DFT results

Mo2 Nb1 Si4 Ti1 in Pm, monoclinic | r²SCAN | avg. NN distance at the Nb site (7 neighbors): 2.634 Å